Computed values

Formula & Symmetry & System & Theory & Remark & Result \\
\hline
gaseous Ru(CO)4(NH3) & - & name: amminetetracarbonylruthenium & G0W0@ωB97X-D3(BJ)//ωB97X-D3(BJ) & not checked against measurements & IE of occupied level 7, numbered from the top with degenerate levels merged 18.4 eV; IE of occupied level 8, numbered from the top with degenerate levels merged 18.5 eV; IE of occupied level 9, numbered from the top with degenerate levels merged 29.6 eV; IE of occupied level 10, numbered from the top with degenerate levels merged 34.1 eV \\
hydroxylated HfO2(-111) of the monoclinic phase, with 2.3 terminal and 2.3 bridging OH groups per nm² & - & reaction O-GaMe2* + H2O → O-GaMe(OH)* + CH4 (co-reactant's ligand exchange; following O-H* + GaMe3 → O-GaMe2* + CH4; the grafted Ga is bonded to one O and one OH of the surface), cell area 1.31 nm² & transition-state theory on rev-vdW-DF2//r²SCAN+rVV10 & r2SCAN+rVV10 missed its lab check on barriers; a higher saddle may lie on the way; the barrier may be largely the molecule's release from another site & log_10 r for barrier crossing from the gas phase (r in s⁻¹ per unoccupied site, p = 1 Torr, T = 300 °C) 2.2; log_10 r for barrier crossing from the gas phase (r in s⁻¹ per unoccupied site, p = 1 Torr, T = 400 °C) 2.2; log10(kf/s⁻¹) at 100 °C starting from the adsorbed pre-reaction complex -2.5; log10(kf/s⁻¹) at 200 °C starting from the adsorbed pre-reaction complex 0.6; log10(kf/s⁻¹) at 300 °C starting from the adsorbed pre-reaction complex 2.7; log10(kf/s⁻¹) at 400 °C starting from the adsorbed pre-reaction complex 4.1 \\
diffusion of the interstitial H along the (103)[010] symmetric tilt grain boundary in C11b MoSi2 & - & - & r2SCAN & not checked against measurements & migration energy barrier in the [010] direction 0.33 eV; migration energy barrier in the [-301] direction 0.74 eV; lowest activation energy for migration along the boundary minus that in the bulk -0.03 eV; migration barrier in the easiest direction minus the bulk's, plus the segregation energy 0.02 eV \\
2H-MoTe2:As (P63/mmc, [As] = 2.6×10²⁰ cm⁻³, 1% of Te sites) & - & bulk layered material, ordered neutral dopants, lattice constants fixed at pristine r2SCAN+rVV10 values, SOC neglected & r²SCAN on r²SCAN+rVV10 geometries & not checked against measurements & VBM energy of the doped crystal relative to the pristine VBM, after alignment at the host cores 0.060 eV; Bloch character retained by the valence band edge 84 %; As-projected weight of the valence-band edge 3.7 %; VBM exchange splitting ΔEex (minority − majority) 0.014 eV; doping-induced conduction band edge shift (aligned at the host cores) 0.014 eV; retained spectral weight at the conduction band minimum (CBM) 99 % \\
a 2-atom Nb cluster on bare cubic TaN(100), distorted & - & lowest form found, unreacted with the surface & PBEsol & the same calculation in r2SCAN+rVV10 missed its lab check; rests on an intact structure that is metastable against reacting with the surface; a soft, vacancy-free slab, unlike the real crystal & energy gain per atom on clustering of isolated adatoms (positive if clustering is favourable) 1.00 eV; detachment energy of one atom to an isolated adatom 2.00 eV \\
orthorhombic ordered Mg0.5Zn0.5O & Pmc2_1 & Si replacing Zn (SiZn), ordered alloy & DD-RSH-CAM & this charge state isn't settled & nearest-neighbor Si-O distance (charge state +2) 1.65 Å; magnitude of the Si displacement from its lattice site for defect charge +2 0.02 Å \\
transition state for diffusion of F into the Si-terminated C49-TiSi2(021) surface & - & axes a < c < b, 1.2 F atoms/nm², between its most stable site on the surface and that up to 2.37 Å deep & rev-vdW-DF2 & the real surface would probably be partly covered by its own adatoms & lower transverse-mode frequency of fluorine in the rigid-lattice approximation 260 cm-1; higher of the two F vibrational frequencies perpendicular to the path (host atoms fixed) 321 cm-1 \\
diffusion of the pair of substitutional S and a vacancy on Si sites along the (110) twin boundary in MnP-type NiSi & - & - & r2SCAN & not checked against measurements & migration energy barrier in the [001] direction 1.91 eV; migration energy barrier in the [1-10] direction 1.91 eV; lowest activation energy for migration along the boundary minus that in the bulk 0.44 eV; migration barrier in the easiest direction minus the bulk's, plus the segregation energy -0.47 eV \\
second transition state in the aqueous cleavage of the Si-Si bond of SiH(OH)-Si on an edge of a ten-atom cage cut from silicon and capped with H, as on a (100) face (a cluster model of silicon) by HF with H3O⁺ & - & 3 further explicit waters, etchant at 1 mol/L, its parts already together, associative path; at this point: Si-Si breaks and 2 H transfers & ωB97M-V/SMD//B3LYP-D4 & - & Wiberg bond order between the central Si and the leaving Si 0.12; intrinsic atomic orbital (IAO) charge on the Si center 1.25 e; IAO-derived partial atomic charge on the Si being displaced -0.41 e \\
zincite (zinc oxide) & - & Ag replacing Zn adjacent to a Zn vacancy (AgZn–VZn), minimum-energy configuration at every charge state & HSE06 & not checked against measurements & relaxation volume in charge state 0 4.5 Å^3; slope of the defect formation energy versus biaxial strain in the (001) plane (tensile positive) for charge state 0 -59 meV/%; minimum ∂E_form/∂ε over orientations, uniaxial tension along [100] with lateral relaxation, charge state 0 -41 meV/%; strain sensitivity of the defect formation energy under [100] uniaxial tensile stress, signed maximum over orientations (q = 0) -4 meV/% \\
aqueous InCl2(H2O)-NHIn(OH)2(H2O) + HF + H3O⁺ reaction (In–N cleavage, InN cluster model) & - & 3 extra explicit H2O, [preassociated etchant] = 1 M, via initial coordination of the entering group to the metal & ωB97M-V/SMD//B3LYP-D4 & this method missed its lab check; includes the metal's uptake of water; the metal may hold too few waters; forms with a further bridge, which can be much lower, were left out & ΔG(separated reactants → reactant complex) at 25 °C -100.9 kJ mol⁻¹; free energy of the In–F bond-forming transition state TS1 relative to the isolated reactants at 25 °C -87.7 kJ mol⁻¹; ΔG(INT) relative to isolated reactants (bond unbroken, new metal-bound group other than H₂O, T = 25 °C) -107.1 kJ mol⁻¹; ΔG(separated reactants → TS2) for In–N bond cleavage with transfer of hydrogen at 25 °C -43.5 kJ mol⁻¹ \\
an α-In2Se3-type monolayer of AlInS3 (S-Al-S-In-S from the bottom) & - & the polar form is the one with its fourfold metal below, in a form that is polar, but stacked as AbBaC, on the polar form's lattice & PBEsol & not checked against measurements & relative energy with respect to the polar structure -5.72 meV per 5-atom cell \\
threefold-coordinated In atom (two As neighbors, one O neighbor, one dangling bond) near the Al2O3/In-terminated InAs(001) interface & - & 0.7 Å into the InAs from interface 2, the lower cation-terminated (001) face of InAs against Al2O3, total charge 0, reaction: In• + HF → In-F + H & LC-ωPBE & one path at one site in one model; not checked against measurements & asymptotic reaction energy (separated reactants to separated products) 0.67 eV \\
gaseous TiCl4(OH2) & - & name: aquatetrachlorotitanium & CCSD(T)//ωB97X-D3(BJ) & not checked against measurements & IP_vert 11.12 eV; adiabatic ionization potential 10.11 eV \\
wurtzite ZnO with Zr on 2.08% of the cation sites and compensating vacancies on 2.08% of the cation sites & - & stress-free, one quasi-random Zn46ZrO48 cell, single domain & HSE06 & not checked against measurements & second-order elastic constant C11 201 GPa; second-order elastic constant C12 115 GPa; second-order elastic constant C13 96 GPa; second-order elastic constant C33 193 GPa; second-order elastic constant C44 43 GPa \\
amorphous ZnSnO3 & - & reaction Zn-O + H2 → Zn-H + H-O of one molecule with one Zn-O bond, at one 1.99 Å bond picked as typical, with the attacked Zn bonded to 4 O, and the leaving O to 4 Zn at angles of 90°, 109° and 113° to the bond & r²SCAN+rVV10 & barely checked against measurements; a learned potential made the glass; other bonds change too; probably about 0.2 eV too low, to judge by coupled cluster on molecules; the search is unsure in glasses with a metal; reducing the cations instead may be far more favourable; a higher saddle may lie on the way & E(TS) − E(free molecule) − E(empty glass) 1.69 eV \\